* NaBi2TaO6 [R3], +1.5% biaxial strain in the (10-10) plane: LDA calculated minimum vertical band gap 3.177 eV
* Ti2Ir [I4/mmm]: PBEsol bulk modulus B_0 197 GPa
* Li2SrS2 [P-3m1]: PBEsol static k value 9.2
* Sn3SeS [Cmcm]: PET-OMat-S (machine-learned potential) enthalpy of formation -0.19 eV per atom
* Na2LuScSeS3 [Pm]: r2SCAN (remark: without LO-TO splitting) highest-frequency Γ mode without LO–TO splitting 298 cm⁻¹
* ordered Mg0.25Hg0.75Se0.25Te0.75 [R3m]: LDA (remark: without LO-TO splitting) highest-frequency Γ mode without LO–TO splitting 268 cm⁻¹
* MnRh2Al3 [P4/mmm], -0.75% biaxial strain in the (001) plane: optB88-vdW density of states within about 0.2 eV of the Fermi energy 0.323 states/eV per atom, spin polarization P close to the Fermi level -7.02 %, maximum spin magnetic moment on a single atom 2.350 Bohr magnetons
* MnSnF6 [R-3]: PBEsol+DMFT (remark: not the ground state) calculated energy gap 4.34 eV